{"compound": "Ge2MnSe4", "space_group": "R-3m", "system": "rhenium-for-manganese substitution (Re_{Mn}), sublattice concentration 1/4", "method": "DFT-LDA", "density of states within about 0.4 eV of the Fermi energy [states/eV per atom]": 0.392, "spin polarisation near the Fermi level [%]": 15.54, "total magnetic moment per cell [μ_B]": 10.84, "largest local magnetic moment (spin contribution) [μ_B]": 3.772}
{"compound": "Y2Co2Ga", "space_group": "C2/c", "method": "r²SCAN", "density of states within about 0.4 eV of the Fermi energy [states/eV per atom]": 0.761, "spin polarisation near the Fermi level [%]": -21.62, "GH [GPa]": 38.20, "Young's modulus E in the Hill approximation [GPa]": 100.4, "largest local magnetic moment (spin contribution) [μ_B]": 0.831, "Voigt-Reuss-Hill Poisson ratio ν_VRH": 0.314}
{"compound": "Ta5Nb2MoC8", "space_group": "C2/m", "system": "neutral C vacancy (next to 2 Nb and 4 Ta), 32-atom cell", "method": "GGA-PBEsol", "density of states within about 0.4 eV of the Fermi energy [states/eV per atom]": 0.355}
{"compound": "Ca2PtNi3", "space_group": "R-3m", "system": "Ti substituting for Ca, 1 in 8", "method": "GGA-PBEsol", "density of states within about 0.4 eV of the Fermi energy [states/eV per atom]": 0.826}
{"compound": "Ca3PtNi8", "space_group": "R-3m", "system": "Sr substituting for Ca (20-fold site), 1 in 9", "method": "GGA-PBEsol", "remark": "doubtful: it relaxed to a cell whose proportions differ from the given one's by over 8%", "density of states within about 0.4 eV of the Fermi energy [states/eV per atom]": 1.088, "spin polarisation near the Fermi level [%]": -25.85, "total magnetic moment per cell [μ_B]": 7.118, "largest local magnetic moment (spin contribution) [μ_B]": 0.380}
{"compound": "Zr2Ti3VC6", "space_group": "P4/mmm", "method": "vdW-DF2", "density of states within about 0.4 eV of the Fermi energy [states/eV per atom]": 0.297}
{"compound": "Ni9ZnGa2", "space_group": "P4/mmm", "system": "cobalt-for-nickel substitution (Co_{Ni}) (site 3 of 4), sublattice concentration 1/36", "method": "r²SCAN", "remark": "doubtful: the run may have ended in a false, metastable or unconverged electronic or spin state", "density of states within about 0.4 eV of the Fermi energy [states/eV per atom]": 0.718, "spin polarisation near the Fermi level [%]": -55.04, "total magnetic moment per cell [μ_B]": 14.97, "largest local magnetic moment (spin contribution) [μ_B]": 1.950}
{"compound": "W2Mo3AlN6", "space_group": "P3m1", "system": "neutral molybdenum vacancy (V_{Mo}) (site 3 of 3), 48-atom host supercell", "method": "HSE", "density of states within about 0.4 eV of the Fermi energy [states/eV per atom]": 0.406}
{"compound": "ZrW2MoN2", "space_group": "P4mm", "method": "GGA-PBEsol", "density of states within about 0.4 eV of the Fermi energy [states/eV per atom]": 0.624, "GH [GPa]": 91.77, "Young's modulus E in the Hill approximation [GPa]": 247.0, "stiffness matrix element C11 [GPa]": 424.9, "stiffness matrix element C12 [GPa]": 270.9, "stiffness matrix element C13 [GPa]": 207.8}
{"compound": "LaGaAl", "space_group": "P6_3/mmc", "system": "germanium-for-gallium substitution (Ge_{Ga}), sublattice concentration 1/8", "method": "DFT-LDA", "density of states within about 0.4 eV of the Fermi energy [states/eV per atom]": 0.616}
{"compound": "V5Se4", "space_group": "I4/m", "system": "silicon-for-vanadium substitution (Si_{V}) (12-fold site), 6.67% Si doping", "method": "r²SCAN", "density of states within about 0.4 eV of the Fermi energy [states/eV per atom]": 0.550}
{"compound": "W2P3", "space_group": "C2/m", "system": "neutral phosphorus vacancy (V_{P}) (site 1 of 3), 30-atom host supercell", "method": "GGA-PBEsol", "density of states within about 0.4 eV of the Fermi energy [states/eV per atom]": 0.416}